Calculated properties

[DFT (r2SCAN)] LuHfN2 in I41/amd: shear modulus = 179 GPa, Young's modulus = 429 GPa
[DFT (r2SCAN)] In₄CuEu in Cmcm: shear modulus = 29 GPa, Young's modulus = 74 GPa